{"compound": "rubidium iron fluoride (RbFeF3)", "space_group": "P4/mmm", "method": "DFT (r2SCAN)", "cell volume per atom [A^3/atom]": 14.5}
{"compound": "MgVO6H6", "space_group": "R3", "method": "r2SCAN+U+rVV10", "computed E_g (direct) [eV]": 1.56}